Calculated properties

1. a 6-atom Zn cluster on bare Si(100), with buckled dimers (p(2×2)), lowest form found, unreacted with the surface: rev-vdW-DF2 (remark: the same calculation in r2SCAN+rVV10 missed its lab check) −E_form per atom of the adsorbed cluster, relative to isolated adatoms (positive = stable) 0.19 eV, detachment energy of one atom to an isolated adatom 0.52 eV, ΔE per atom relative to bulk metal -0.16 eV, cluster binding energy per atom with respect to atoms in vacuum (> 0 if bound) 1.26 eV, fragmentation energy into adsorbed clusters of 4 and 2 atoms 0.92 eV, fragmentation energy into adsorbed clusters of 3 and 3 atoms 1.06 eV